{"formula": "InGaZnO4 in the amorphous phase", "case": "O atom (of a hydroxyl; neighbours In at 2.09 Å (which has 5 O), Zn at 2.09 Å (4 O), In at 2.27 Å (6 O); H at 1.001 Å; 1.0 Å from the defect) at interstitial H (charge +1; as a hydroxyl; nearest metals In at 2.4 Å, In at 2.7 Å, Zn at 2.8 Å, Ga at 2.8 Å and In at 2.9 Å), 1 eV broadening, energy scale calibrated to ZnO's measured peak", "xc": "r2SCAN with half a core hole", "remark": "such values missed their lab check; a learned potential made the glass", "onset of the O K-edge absorption (where the cross-section reaches 0.25 Mb) [eV]": 533.48, "centroid of the O K-edge absorption (over 528 to 548 eV) [eV]": 540.17, "peak energy of the O K-edge absorption (1st of 3 peaks) [eV]": 536.8, "peak energy of the O K-edge absorption (2nd of 3 peaks) [eV]": 540.4, "peak energy of the O K-edge absorption (3rd of 3 peaks) [eV]": 546.2}